{"formula": "TiC on nitride planes Al·Al·Al·Al·Al·Al·Al·Al·Al·Al·Al·Al·Al·Al on GaN at +0.5% strain, In in channel plane 4", "xc": "PBE", "remark": "planes in order from the GaN", "sheet carrier concentration [10¹²/cm²]": 21.8, "average barrier height [eV]": 2.12, "smallest buckling of any nitride plane [Å]": 0.57, "2DEG depth [Å]": 7.84, "subband splitting energy [eV]": 0.961}
{"formula": "NbN on nitride planes Al·Al·Al·Al·Al·Al·Al·Al·Al·Al·Al on GaN at +0% strain, In in channel plane 4", "xc": "PBE", "remark": "planes in order from the GaN", "sheet carrier concentration [10¹²/cm²]": 30.2, "average barrier height [eV]": 1.57, "smallest buckling of any nitride plane [Å]": 0.57, "2DEG depth [Å]": 7.77, "subband splitting energy [eV]": 1.00}
{"formula": "TiN/13 ML AlN/GaN at −2.4% strain with In in channel monolayer 3", "xc": "PBE", "remark": "planes in order from the GaN", "sheet carrier concentration [10¹²/cm²]": 28.9, "average barrier height [eV]": 1.91, "smallest buckling of any nitride plane [Å]": 0.61, "2DEG depth [Å]": 5.93, "subband splitting energy [eV]": 1.19}
{"formula": "NbC on nitride planes Al·Al·Al·Al·Al·Al·Al·Al·Al·Al·Al on GaN at +0% strain, In in channel plane 2", "xc": "PBE", "remark": "planes in order from the GaN", "sheet carrier concentration [10¹²/cm²]": 18.1, "average barrier height [eV]": 1.99, "smallest buckling of any nitride plane [Å]": 0.58, "2DEG depth [Å]": 3.85}